{"compound": "OH-terminated α-cristobalite SiO2(101) with 4.9 single Si-OH groups per nm²", "system": "band of the Si-O stretch of O bonded to Mo and Si (mixed with the bend of OH bonded to Si; one mode per cell) at the reacting site after the step O-H* + Mo(NMe2)4 → O-Mo(NMe2)3* + HNMe2, simulation cell of 1.6 nm²", "method": "r2SCAN+rVV10", "remark": "such values missed their lab check in r2SCAN+rVV10; the product may have lower forms", "band position (harmonic approximation) [1/cm]": 1060}
{"compound": "gaseous Sb(NHMe)3", "system": "name: tris(methylamido)antimony", "method": "ωB97M-V//ωB97X-D3(BJ)", "N 2p AO contribution to the ionized MO (vertical ionization) [%]": 65, "Sb 5p AO contribution to the ionized MO (vertical ionization) [%]": 15, "H 1s AO contribution to the ionized MO (vertical ionization) [%]": 8, "Sb 5s AO contribution to the ionized MO (vertical ionization) [%]": 7, "√⟨r²⟩ of the orbital emptied upon vertical ionization [angstrom]": 2.0}
{"compound": "amorphous phase of ZnSnO3", "system": "reaction Sn-O + NH3 → Sn-NH2 + H-O of one molecule with one Sn-O bond, at one 1.96 Å bond of the attacked SnO5 unit, selected for low transition-state energy, the leaving O bound to 1 Sn and 2 Zn at 110° and 112° from the bond", "method": "PBE0-D3(BJ) on r2SCAN+rVV10 geometries", "remark": "a learned potential made the glass; the attacked bond doesn't fully break", "computed cell bandgap at the Γ point after the reaction [eV]": 3.08}
{"compound": "amorphous phase of In-Ga-Zn-O with 1:1:2 cation stoichiometry", "system": "Zn atom (bonded to 4 O; 3.31 Å from the defect) at an O vacancy (charge 0; the missing O was bonded to 1 Ga and 3 Zn; nearest metals Ga at 1.4 Å, Zn at 1.7 Å, Zn at 1.7 Å, Zn at 2.3 Å and Zn at 3.3 Å)", "method": "r2SCAN", "remark": "not checked against measurements; a learned potential made the glass; with the core hole its sign may differ", "initial-state Zn 1s core-level binding energy shift relative to the Zn average in the defect-free film [eV]": 0.24, "Zn 1s binding energy shift in the initial-state approximation, relative to the same atom without the defect [eV]": 0.10}
{"compound": "gaseous WO2F2", "system": "name: difluorodioxotungsten", "method": "binary-encounter-Bethe (BEB) theory on G0W0 levels//ωB97X-D3(BJ)", "remark": "not checked against measurements", "electron-impact TICS at 15 eV [Å²]": 0.304, "electron-impact TICS at 20 eV [Å²]": 1.81, "electron-impact TICS at 30 eV [Å²]": 4.60, "electron-impact TICS at 50 eV [Å²]": 7.49, "electron-impact TICS at 70 eV [Å²]": 8.66, "electron-impact TICS at 100 eV [Å²]": 9.14}
{"compound": "the aqueous cleavage of the Al-As bond of Al(OH)2(H2O)-AsH2 (a cluster model of AlAs) by H3PO4", "system": "3 further explicit waters, etchant at 1 mol/L, an alternative to the lowest path found, direct path with no adduct", "method": "ωB97M-V/SMD//B3LYP-D4", "remark": "this method missed its lab check; the metal has fewer neighbors than in many solids, so may react far more easily than its film; the metal may hold too few waters; ωB97M-V's barriers on metals are below measured ones", "Δ‡G at 25 °C (greatest increase from the reactants or any preceding local minimum) [kJ mol⁻¹]": 41.8}
{"compound": "an extra Ru atom in amorphous La2Hf2O7", "system": "charge 0, mean over cells", "method": "DD-PBE0 on r2SCAN geometries", "remark": "not checked against measurements; a learned potential made the glass", "activation barrier for moving 10 Å from the ground-state site [eV]": 2.56}
{"compound": "α-Al2O3", "space_group": "R-3c", "system": "Te substituting for O, total magnetic moment 1 μB for q = -1 and 0 μB for q = -2", "method": "HISS", "remark": "one charge is never the lowest (negative U); such values missed their lab check", "photoluminescence linewidth at 0 K for recombination of a valence-band hole with the defect in charge state -2 [eV]": 0.89}